Calculated properties

When Ta2MoW2CrN6 (space group C2/m) is calculated with PBEsol+DMFT, the largest lasting moment of a d shell in the paramagnet is 0.535 μB, the largest instantaneous moment of a d shell is 1.848 μB and the mass enhancement of the quasiparticles is 1.254.
When the (100) face of LaNiSiN (space group P4/nmm) (thickness t = 7.6 Å) is calculated with PBEsol+DMFT, the largest lasting moment of a d shell in the paramagnet is 0.059 μB, the largest instantaneous moment of a d shell is 0.989 μB and the mass enhancement of the quasiparticles is 1.102.